When B on Si's site next to a vacancy of N in beta-Si3N4 (space group P63/m) is calculated with r2SCAN meta-GGA (remark: B_Si–v_N(-2) has rearranged away from the named sites; B_Si–v_N(-4) can rearrange into a lower defect; the host may rearrange around B_Si–v_N(-4); B_Si–v_N(-4) may not be converged), the trap level E_t − E_v (2−/4−) is 5.11 eV.
When fluorine replacing tellurium in zinc-blende CdTe (space group F4̄3m) is calculated with DD-RSH-CAM, the trap level E_t − E_v (+/−) is 1.57 eV and the trap depth E_c − E_t (+/−) is 0.40 eV.
When hydrogen in an interstitial position in BaY₂Si₂O₇F₂ (space group P1̄) is calculated with HSE06 hybrid DFT, the trap level E_t − E_v (+/−) is 4.21 eV and the trap depth E_c − E_t (+/−) is 2.72 eV.
When F on S's site in Cu2InAlS4 (space group I-42m) is calculated with r2SCAN with HSE06 band edges, the trap level E_t − E_v (+/0) is 1.17 eV, the trap depth E_c − E_t (+/0) is 0.59 eV, the trap level E_t − E_v (0/−) is 1.24 eV and the trap depth E_c − E_t (0/−) is 0.52 eV.
We ran r2SCAN with HSE06 band edges on an oxygen interstitial in Sc₂W₃O₁₂ (scandium tungsten oxide) (space group Pbcn) (remark: further charges may be stable) and found that its trap level E_t − E_v (+/0) is 0.99 eV, its trap depth E_c − E_t (+/0) is 4.76 eV, its trap level E_t − E_v (0/2−) is 3.08 eV and its trap depth E_c − E_t (0/2−) is 2.67 eV.
We ran DD-RSH-CAM on a vacant selenium site in Mg₃ZnSe₄ (magnesium zinc selenide) (space group P4̄3m) (remark: further charges may be stable) and found that its trap level E_t − E_v (2+/0) is 2.49 eV, its trap depth E_c − E_t (2+/0) is 1.63 eV, its trap level E_t − E_v (0/−) is 3.91 eV and its trap depth E_c − E_t (0/−) is 0.21 eV.
When a vacant magnesium site in olivine-type Mg₂GeS₄ (direct coordinates 0.23 0.25 0.5, Wyckoff symbol 4c) is calculated with r2SCAN with HSE06 band edges (remark: further charges may be stable), the trap level E_t − E_v (2+/0) is 0.71 eV, the trap depth E_c − E_t (2+/0) is 2.78 eV, the trap level E_t − E_v (0/−) is 1.27 eV, the trap depth E_c − E_t (0/−) is 2.22 eV, the trap level E_t − E_v (−/2−) is 1.34 eV and the trap depth E_c − E_t (−/2−) is 2.15 eV.
When a vacant silicon site in Ge₇Si₂₅ (space group P1) (site at 0.87 0.88 0.13, multiplicity 1, Wyckoff letter a) is calculated with DD-RSH-CAM, the trap level E_t − E_v (0/−) is 0.61 eV, the trap depth E_c − E_t (0/−) is 0.39 eV, the trap level E_t − E_v (−/2−) is 0.85 eV and the trap depth E_c − E_t (−/2−) is 0.15 eV.